| formula | symmetry | theory | theoretical band gap [eV] |
|---|---|---|---|
| NSiTi$_2$ | P6$_3$/mmc | r2SCAN-L | 0.00 |
| AlCaGa$_2$Mg | I$\bar{4}$m2 | MS1 | 0.00 |